DFT results

We ran PBEsol on O4PbPt (space group #10) and found that its Pb-site bond length averaged over the 6 nearest neighbours is 2.195 Å.